Simulation summary

[r2SCAN+rVV10] calcium scandium indium chloride (CaScInCl6) (space group P-31c): E_form = -2.26 eV atom⁻¹
[r2SCAN+rVV10] RbKGeSe3 (space group P-1): E_form = -1.02 eV atom⁻¹
[r2SCAN meta-GGA] Y-Cu-Al compound YCuAl (space group P-62m): E_form = -0.49 eV atom⁻¹
[r2SCAN meta-GGA] Ce-Zn-Ga compound CeZnGa (space group P6_3/mmc): E_form = -0.56 eV atom⁻¹
[r2SCAN meta-GGA] Hf4SiC2 (space group Cmcm): E_form = -0.90 eV atom⁻¹
[r2SCAN+rVV10] SiICl2 (space group C2/m): E_form = -1.03 eV atom⁻¹
[r2SCAN meta-GGA] potassium thallium silver fluoride (K2TlAgF6) (space group P2_1/c): E_form = -2.29 eV atom⁻¹
[r2SCAN meta-GGA] La-Y-Sc compound LaYSc2 (space group Cmmm): E_form = 0.09 eV atom⁻¹
[r2SCAN meta-GGA] barium gold indium silicide (Ba2Au4InSi3) (space group P-4m2): E_form = -0.50 eV atom⁻¹
[r2SCAN meta-GGA] rubidium iridium hydride (Rb2IrH7) (space group C2/c): E_form = -0.36 eV atom⁻¹
[r2SCAN+rVV10] calcium bismuth sulfide (CaBi3S6) (space group P2_1/m): E_form = -0.74 eV atom⁻¹
[r2SCAN meta-GGA] CoNi14As (space group Amm2): E_form = 0.00 eV atom⁻¹